Simulation summary

Calculations on a (101) slab of tetragonal SrFe2As2 (Sr-122) in I4/mmm, tetragonal (7.5 Å thin film) with LDA (remark: doubtful: it includes the strain energy of another functional's geometry) yield a surface energy of 1.46 J/m2.
With MACE-MPA-0 (machine-learned potential), we obtain for cubic LaFeO3 (lanthanum ferrite) in Pm-3m, cubic a shear modulus (Hill average) of 92.14 GPa, a Young's modulus (Hill average) of 234.6 GPa, an elastic constant C11 of 292.8 GPa, an elastic constant C12 of 112.0 GPa, an elastic constant C44 of 93.33 GPa and a Poisson's ratio (Hill average) of 0.273. When LaFeO3 (Pnma) is measured, the Young's modulus is 213 GPa (ceramic).
With LDA, we obtain for a Sb_Ge center in rhombohedral ordered Ge0.25Si0.75 in R-3m, rhombohedral (site fraction 1/8) (remark: doubtful: it includes the strain energy of another functional's geometry) a substitution energy of 0.94 eV.
With MACE-MPA-0 (machine-learned potential), we obtain for a Br_S center in zinc-blende cadmium sulphide (site fraction 1/16) a substitution energy of 0.00 eV.
Calculations on an Al_Si center (next to 4 Si) in trigonal ordered Si0.5Sn0.5 in P3m1, trigonal (site fraction 1/12) with r2SCAN+rVV10 yield a density of states within about 0.4 eV of the Fermi level of 0.105 states/eV per atom.
Calculations on the (010) surface of MgCd3O4 in Amm2 (8.7 Å film) with PBE+D3(BJ) (remark: doubtful: it includes the strain energy of another functional's geometry) yield a surface energy of 2.11 J/m2.
Calculations on orthorhombic Cd2Zn2SnGeO8 in Pmm2, orthorhombic with MACE-MPA-0 (machine-learned potential) yield a bulk modulus of 132 GPa.
With LDA, we obtain for BaCaPt3O8 in R3m a formation energy of -1.64 eV/atom.
Calculations on triclinic Ga2Al5As7 in P1, triclinic with HSE06 yield a calculated widest gap near the Fermi level of 2.171 eV and a calculated gap between filled and empty levels of 2.171 eV.
Calculations on the (100) surface of Hf3Ge2 in P4/mbm (14.2 Å film) with r²SCAN yield a density of states within about 0.2 eV of the Fermi level of 0.677 states/eV per atom.
Calculations on Pt2Bi3Sb in R-3 with PBEsol yield a bulk modulus of 101 GPa.
With PBEsol+U, we obtain for a Te_Cl center in orthorhombic Sr2CrO4Cl in Pbcm, orthorhombic (site fraction 1/4) a net spin moment of the cell of 3 μB and a largest spin moment on one atom of 0.992 μB.
With MACE-MPA-0 (machine-learned potential), we obtain for the (100) orthorhombic SrBiO2Br surface in Cmcm, orthorhombic (11.7 Å thin film) a surface energy of 0.85 J/m2.
With PBE, we obtain for the (111) body-centered cubic tantalum surface (6.6 Å thin film) (remark: doubtful: it includes the strain energy of another functional's geometry) a surface energy of 2.83 J/m2. Experimentally, Ta (bcc, Im-3m) has a mean surface energy of 2.8 J/m².
With r2SCAN+rVV10, we obtain for a Mo_i⁰ center in trigonal WMoSSe3 in P3m1, trigonal (simulation box of 24 atoms) a calculated widest gap near the Fermi level of 0.253 eV and a calculated gap between filled and empty levels of 0.000 eV.
With PBEsol, we obtain for the (100) surface of PtPdGeSi in Pmn21 (7.2 Å film) a work function of 4.65 eV.
Calculations on hexagonal Ru5Ir in P-6m2, hexagonal with r²SCAN yield a density of states within about 0.4 eV of the Fermi level of 0.811 states/eV per atom.
With LDA, we obtain for the (100) monoclinic ordered Sc0.6In0.4N surface in C2/m, monoclinic (4.7 Å thin film) a work function of 4.00 eV.
With PBE, we obtain for the (010) surface of BaNCSCl in P21/m (7.0 Å film) an electron affinity of 1.74 eV.
With HSE06, we obtain for trigonal In2AlP3 in P3m1, trigonal a calculated widest gap near the Fermi level of 2.056 eV and a calculated gap between filled and empty levels of 2.056 eV.
Calculations on hexagonal Pd2Ge with PBEsol yield a density of states within about 0.4 eV of the Fermi level of 0.232 states/eV per atom.
With r²SCAN, we obtain for the (110) Heusler LiNi2Sn surface (8.5 Å thin film) a density of states within about 0.2 eV of the Fermi level of 0.522 states/eV per atom.
Calculations on the (11-20) surface of Be in P63/mmc (6.8 Å film) with PBE yield a density of states within about 0.2 eV of the Fermi level of 0.117 states/eV per atom.
With PW91, we obtain for a Va_Si⁰ center (site 2 of 2) in orthorhombic Na2Si2Se5 in Cmcm, orthorhombic (36-atom cell, chemical potentials of the pure elements) (remark: doubtful: it includes the strain energy of another functional's geometry) a formation energy of 3.54 eV.
With AM05, we obtain for F substituting for O (site 2 of 4) in Ge3SiO8 in P2/m (12.5% F) a calculated widest gap near the Fermi level of 0.247 eV and a calculated gap between filled and empty levels of 0.000 eV.
With r²SCAN, we obtain for the (100) surface of orthorhombic PtSi in Pnma (5.6 Å film) a work function of 5.16 eV. As measured, PtSi (Pnma) has a work function of 4.97 eV.
Calculations on a freestanding sheet of trigonal MoSeTe in P-3m1, trigonal (1L) with PBE+D3(BJ) (remark: doubtful) yield an ionization energy of 4.74 eV.
Calculations on trigonal CuInTe2 (copper indium telluride) in P3m1, trigonal with HSE06 yield a calculated band gap of 0.00 eV. Experiment gives CuInTe2 (chalcopyrite, I-42d) a band gap of 0.96 eV (300 K).
With PBE, we obtain for the (110) CsCl-type cobalt monosilicide surface in Pm-3m, cubic (9.8 Å thin film) (remark: doubtful) a net magnetic moment of 0.22 μB/atom.
With r2SCAN+rVV10, we obtain for TaRuCoAl in P4mm a density of states within about 0.4 eV of the Fermi level of 0.551 states/eV per atom.
Calculations on tetragonal BaPbHf2O6 in P4/mmm, tetragonal with PBE yield a mean electron effective mass of 0.66 m_e.
With PET-OMat-S (machine-learned potential), we obtain for a Bi_Nb center in trigonal ordered Ta0.5Nb0.5C in P-3m1, trigonal (site fraction 1/8) a substitution energy of 6.32 eV.